AuCaO6Se2 [C2/c, monoclinic]; hybrid DFT (HSE06); computed direct band gap 2.36 eV; computed band gap with SOC 2.29 eV
KOCN [R3m]; hybrid DFT (HSE06); computed direct band gap 6.05 eV; computed band gap with SOC 5.79 eV
BiS3Sb [Pnma, orthorhombic]; hybrid DFT (HSE06); computed direct band gap 1.89 eV; computed band gap with SOC 1.39 eV; computed spin-orbit-corrected direct band-gap energy 1.42 eV
Eu2OP2Sr2 [I4/mmm, tetragonal]; hybrid DFT (HSE06); computed direct band gap 0.52 eV
willemite (zinc orthosilicate); hybrid DFT (HSE06); computed direct band gap 4.84 eV; computed band gap with SOC 4.84 eV [experimental value: band gap = 5.4 eV (willemite)]
cesium rubidium calcium chloride (Cs2RbCa2Cl7) [I4/mmm, tetragonal]; hybrid DFT (HSE06); computed direct band gap 6.67 eV; computed band gap with SOC 6.48 eV
magnesium manganese oxide (Mg2Mn3O7) [P-1, triclinic]; hybrid DFT (HSE06); computed direct band gap 2.35 eV
C12H10N4O6 [C2/c]; r2SCAN+rVV10; computed direct band gap 1.99 eV